DFT results

Formula & Case & Theory & Remark & Result \\
\hline
Si–O bond cleavage by aqueous F⁻ in the low-k organosilicate cluster model Si(CH$_{3}$)$_{2}$F-OSiH$_{3}$ & associative pathway, 3 additional explicit waters, etchant concentration 1 mol/L & PBE0-D3(BJ)/SMD//B3LYP-D4 & this method missed its lab check & Gibbs energy of the reactant complex relative to the separated reactants (25 °C) 40.3 kJ/mol; Gibbs energy of the first transition state relative to the separated reactants (Si-F forms, 25 °C) 57.0 kJ/mol; Gibbs energy of the intermediate relative to the separated reactants (adduct, 25 °C) 45.2 kJ/mol; Gibbs energy of the second transition state relative to the separated reactants (Si-O breaks, 25 °C) 75.2 kJ/mol; Gibbs energy of the product complex relative to the separated reactants (25 °C) 56.6 kJ/mol \\
gaseous Nb(OMe)⁺ & cation of: methoxoniobium & ωB97M-V//ωB97X-D3(BJ) & - & ground-state spin multiplicity 4 \\